Calculations on an O dangling bond (backed by one Hf) with F in place of the O near the interface of amorphous HfO2 on monolayer WS2 (2.0 Å into the amorphous HfO2 from interface 1) with r²SCAN+rVV10 (remark: one site in one model; shallow levels aren't counted) yield a charge state stable throughout the bandgap of single-layer WS$_2$ of 0.00 e.